First-principles data

- ScInAlN3 in P3m1: PBEsol computed largest spacing between adjacent energy levels near the Fermi level 0.988 eV, computed gap between the highest occupied and lowest unoccupied levels 0.988 eV
- Zn$_{7}$Se$_{2}$Te$_{5}$ in Cm, #8, chlorine-on-tellurium substitution (ClTe) (site 5 of 5), 1 of 15 replaced: r2SCAN computed largest spacing between adjacent energy levels near the Fermi level 0.991 eV, computed gap between the highest occupied and lowest unoccupied levels 0.000 eV
- RbSO2H in C2/m, fluorine-for-oxygen substitution (F_O) (site 2 of 3), 1 in 16: mBEEF computed largest spacing between adjacent energy levels near the Fermi level 2.483 eV, computed gap between the highest occupied and lowest unoccupied levels 1.220 eV
- Zn$_{7}$S$_{2}$Te$_{5}$ in R3m, #160, selenium-on-sulfur substitution (SeS) (site 1 of 2), dopant: Se, 12.5%: HSE06 computed largest spacing between adjacent energy levels near the Fermi level 1.285 eV, computed gap between the highest occupied and lowest unoccupied levels 1.285 eV
- AsOF in Cc, #9, phosphorus-on-arsenic substitution (PAs), 1 of 12 replaced: HSE06 computed largest spacing between adjacent energy levels near the Fermi level 5.224 eV, computed gap between the highest occupied and lowest unoccupied levels 5.224 eV
- Mg$_{3}$BN$_{3}$ in P4/mmm, #123, neutral missing boron atom (VB), 56-site supercell: HSE06 (remark: doubtful) computed largest spacing between adjacent energy levels near the Fermi level 0.829 eV
- HgZnTe2 in P2: HSE06 computed largest spacing between adjacent energy levels near the Fermi level 0.952 eV, computed gap between the highest occupied and lowest unoccupied levels 0.952 eV
- RaSrBr$_{4}$ in R$\bar{3}$m, #166: PBEsol+SOC computed largest spacing between adjacent energy levels near the Fermi level 3.920 eV, computed gap between the highest occupied and lowest unoccupied levels 3.920 eV
- ReSi$_{5}$N$_{8}$ in P1, #1, small pair separation: HSE06 computed largest spacing between adjacent energy levels near the Fermi level 1.709 eV, computed gap between the highest occupied and lowest unoccupied levels 1.709 eV
- CuAlTe2 in I-42d: PBE0-1/3 computed largest spacing between adjacent energy levels near the Fermi level 3.423 eV, computed gap between the highest occupied and lowest unoccupied levels 3.423 eV; vs experiment: band gap = 2.06 eV
- In2PAs in I212121, Hg substituting for In (site 2 of 3), 1 in 16: r²SCAN0 (remark: doubtful: the cell isn't fully relaxed) computed largest spacing between adjacent energy levels near the Fermi level 0.831 eV, computed gap between the highest occupied and lowest unoccupied levels 0.000 eV, net μ$_{spin}$ per cell 0.500 μB, maximum spin magnetic moment on a single atom 0.136 μB
- LiBC$_{4}$N$_{4}$ in P$\bar{4}$3m, #215, gallium-on-boron substitution (GaB), 1 of 4 replaced: HSE06 computed largest spacing between adjacent energy levels near the Fermi level 7.879 eV, computed gap between the highest occupied and lowest unoccupied levels 7.879 eV